hexagonal Y3Ag2In3 in P-62m, No. 189 by DFT (r2SCAN) → interband ε2 (0.5 eV) 42, interband ε2 (0.75 eV) 24, interband ε2 (1 eV) 37, interband ε2 (1.25 eV) 35, interband ε2 (1.5 eV) 27, interband ε2 (2 eV) 13
orthorhombic CaCrO(AsO4) in P2_12_12_1, No. 19 by r²SCAN+U → nearest neighbours (As–O) 1.68 Å, nearest neighbours (Cr–O) 1.93 Å, nearest neighbours (Ca–O) 2.26 Å
rhombohedral Y3MnAu5 in R-3, No. 148 by DFT (r2SCAN) → formation energy -0.8 eV per atom
Rb2Cu2US4 in C2/m by DFT (r2SCAN) → electron effective mass 14.00 electron masses
triclinic Nd2MoO4(SeO3)2 in P-1, No. 2 by DFT (r2SCAN) → mean Bader charge (Nd) 2.33 e, mean Bader charge (Mo) 2.74 e, mean Bader charge (Se) 2.10 e, mean Bader charge (O) -1.16 e
cubic NpRh3 in Pm-3m, No. 221 by DFT (r2SCAN) → mean Bader basin volume (Np) 16.6 Å³, mean Bader basin volume (Rh) 16.1 Å³
tetragonal BaYCuFeO5 in P4mm, No. 99 by r²SCAN+U → electron density of states mass 2.3 m_e, effective density of conduction states at 300 K 8.7e+19 per cm³, distance to the next conduction band of its spin 1.74 eV, hole mass 0.59 m_e, hole density of states mass 2.6 m_e, effective density of valence states at 300 K 1.1e+20 per cm³
monoclinic In4GaSn in C2/m, No. 12 by DFT (r2SCAN) → width of hyperbolic range 0.00 eV, mean interband ε2 from 800 to 2500 nm 85
orthorhombic Y2O2(CO3) in Ama2, No. 40 by r²SCAN shifted to the HSE06 gap → refractive index at 589 nm (along a) 1.88, refractive index at 589 nm (along b) 1.81, refractive index at 589 nm (along c) 1.86
cubic V6RhSi in Pm-3, No. 200 by DFT (r2SCAN) → states at the Fermi level per eV per atom of its element (V 3d) 1.24, states at the Fermi level per eV per atom of its element (Rh 4d) 0.43, states at the Fermi level per eV per atom of its element (Si 3p) 0.20
monoclinic C3H5N5O2 in C2/c, No. 15 by r²SCAN+rVV10 shifted to the HSE06 gap → refractive index at long wavelengths 1.68, electronic permittivity 2.82, refractive index at 589 nm 1.71, birefringence at long wavelengths 0.205, birefringence at 589 nm 0.217, Abbe number 34
orthorhombic Sc3Mn2RhSi3 in Amm2, No. 38 by DFT (r2SCAN) → log moment slope with log volume 0.84, hydrostatic bulk modulus 111 GPa
cubic LiEu4B3N6 in Im-3m, No. 229 by DFT (r2SCAN) → site moments (Eu) 6.72 μB
hexagonal BaRh2Al9 in P6/mmm, No. 191 by DFT (r2SCAN) → formation energy -0.6 eV per atom
CeSeBr in P21/c by hybrid DFT (HSE06) → theoretical least direct gap 3.28 eV
orthorhombic SrNiIn4 in Cmcm, No. 63 by DFT (r2SCAN) → absorption of a small sphere in water (400 to 700 nm) 16 μm²/μm³, absorption of a small sphere in water (700 to 1350 nm) 3.7 μm²/μm³